Simulation summary

Task: estimate the hybrid DFT (HSE06) result for Hf2CBi [P63/mmc, no. 194].
Answer: N(E) within ~0.2 eV of EF 0.373 states/eV per atom